Computed values

Compound  Space group  Theory  Computed bandgap [eV]
CaNi2P2Sr  P-3m1  r²SCAN  0.00
Li4Pu3ScSe8  R-3m  HSE06  1.85
Mg2Ni3Sc3  P63/mcm  r²SCAN  0.00
C8H16N4O2  P21/c  HSE06  6.15
Br8Na2Pb3  C2/m  HSE06  3.81
CsF3Rb2  Immm  HSE06  7.31
CaNPRu2  Cmcm  HSE06  0.00
H4O5Sr3  P-3m1  HSE06  5.01